ωB97X-D3(BJ) gives gaseous NbPhCl4 (name: tetrachloro(phenyl)niobium) a largest Cl-Nb-Cl angle of 169 degrees.

RPBE//r2SCAN+rVV10 predicts that the reaction N(g) → N(surface) on Ru(10-10) surface carrying 1.1 adsorbed nitrogen atoms per nm², with no termination before adsorption (0.92 nm² slab cell) (remark: r2SCAN+rVV10 missed its lab check; r2SCAN+rVV10's magnetism here may be an artefact) has a mean reaction energy (from zero up to this coverage) of -5.35 eV.